Calculated properties

compound; system; theory; remark; result
adsorbate-free Cu(111); I atom (bonded to H, and to Cu of the surface) of intact adsorbed HI, adsorbate coverage of 1.14 per nm²; r2SCAN ΔSCF on r2SCAN+rVV10 geometries; "its lab check passed, but had no case like this; at best metastable, as a reacted form is lower"; I 3d5/2 core-level binding energy (CLBE, Fermi-level reference, aligned to one measured peak) 620.83 eV
Ir(111), with a quarter layer of O in fcc hollows (2×2); "I atom (bonded to Ti, and to 3 Ir of the surface; one of 2 alike) of intact adsorbed TiI4, coverage 0.98 per nm²"; PBEsol ΔSCF on r2SCAN+rVV10 geometries; "its lab check passed, but had no case like this; at best metastable, as a reacted form is lower; a bond of the surface opens"; I 3d5/2 core-level binding energy (CLBE, Fermi-level reference, aligned to one measured peak) 619.81 eV
anatase TiO₂(001) hydroxylated to 4.7 terminal OH groups/nm²; I atom (bonded to Ti of the surface) of reacted SiH2I2 (split into H2ISi (on O) and I (on Ti)), adsorbate coverage of 0.78 per nm²; HSE06 ΔSCF on r2SCAN+rVV10 geometries; "its lab check passed, but had no case like this; the real surface's full reconstruction is left out; other products may be lower"; I 3d5/2 core ionization energy (relative to the vacuum level of the surface with no adsorbate, calibrated using one experimental peak) 624.21 eV
adsorbate-free Co(0001); I atom (bonded to 3 Co of the surface) of reacted HI (split into I (on Co) and H (on Co)), adsorbate coverage of 1.19 per nm²; RPBE ΔSCF on r2SCAN+rVV10 geometries; "its lab check passed, but had no case like this; other products may be lower"; I 3d5/2 core-level binding energy (CLBE, Fermi-level reference, aligned to one measured peak) 619.66 eV
clean, dimerized Si₀.₅Ge₀.₅(100) with p(2x2) dimer buckling; I atom (bonded to Si, and to Si of the surface) of intact adsorbed SiH2I2, adsorbate coverage of 0.82 per nm²; HSE06 ΔSCF on r2SCAN+rVV10 geometries; "its lab check passed, but had no case like this; one random arrangement of the alloy; at best metastable, as a reacted form is lower"; I 3d5/2 core ionization energy (relative to the vacuum level of the surface with no adsorbate, calibrated using one experimental peak) 625.88 eV
fluorinated ZnO(10-10) (wurtzite) with F at 11.9 per nm²; "I atom (in H2ISi; bonded to Si) of reacted SiH2I2 (split into FH2ISi (with F from the slab, with no bond to the surface) and I (on Zn)), adsorbate coverage of 0.75 per nm²"; r2SCAN ΔSCF on r2SCAN+rVV10 geometries; "its lab check passed, but had no case like this; the surface is metastable, as it has a lower form; other products may be lower"; I 3d5/2 core ionization energy (relative to the vacuum level of the surface with no adsorbate, calibrated using one experimental peak) 626.31 eV
hydroxylated α-Al2O3(0001), with 15.3 bridging OH per nm²; "I atom (in HfI3; bonded to Hf; accepting an H bond from O; one of 3 alike) of the adsorbed product of the step O-H* + HfI4 → O-HfI3* + HI, coverage 0.73 per nm²"; PBEsol ΔSCF on r2SCAN+rVV10 geometries; "its lab check passed, but had no case like this; the product may have lower forms"; I 3d5/2 core ionization energy (relative to the vacuum level of the surface with no adsorbate, calibrated using one experimental peak) 623.42 eV